DFT results

formula; case; theory; energy of S = 1 above S = 0 [kJ/mol]
gaseous Ni(C11H17O2)2 (C11H17O2 has SMILES C=CCCCCC(C(C)=O)=C(C)[O-]); from the crystalline phase in P2/c with Z_prim = 2; r2SCAN on an unrelaxed geometry taken from a crystal; 83